{"compound": "ZnWO4 (zinc tungsten oxide)", "space_group": "P2/c, No. 13", "system": "(010) surface plane, 5.8 Å film", "method": "DFT-PBEsol", "remark": "doubtful: it includes the strain energy of another functional's geometry", "surface energy γ [J/m2]": 0.4}
{"compound": "rock-salt NbC", "space_group": "Fm-3m", "system": "(001) surface, 6.7 Å film", "method": "DFT-PBE", "surface energy γ [J/m2]": 1.4, "measured": "NbC (Fm-3m): mean surface energy 2.35 J/m²"}
{"compound": "TiVO4(010)", "space_group": "Cmmm, No. 65", "system": "6.6 Å film", "method": "DFT-PBE", "surface energy γ [J/m2]": 0.2}
{"compound": "Hf2CN(010)", "space_group": "C2/m, No. 12", "system": "6.5 Å film", "method": "PET-OMat-S (machine-learned potential)", "surface energy γ [J/m2]": 2.9}
{"compound": "NbP (niobium monophosphide)", "space_group": "I4_1md, No. 109", "system": "(110) surface plane, 7.0 Å film", "method": "DFT-PBE", "remark": "doubtful: it includes the strain energy of another functional's geometry", "surface energy γ [J/m2]": 2.2}
{"compound": "KAuS(100)", "space_group": "Cmcm, No. 63", "system": "12.5 Å film", "method": "DFT (r2SCAN)", "surface energy γ [J/m2]": 0.2}
{"compound": "IrCoGeSi(100)", "space_group": "P2_1, No. 4", "system": "9.4 Å film", "method": "optB88-vdW", "remark": "doubtful: it includes the strain energy of another functional's geometry", "surface energy γ [J/m2]": 1.3}
{"compound": "CdSiAs2 (cadmium silicon diarsenide)", "space_group": "R3m, No. 160", "system": "(11-20) surface plane, 4.1 Å film", "method": "PBE+D3(BJ)", "surface energy γ [J/m2]": 0.4}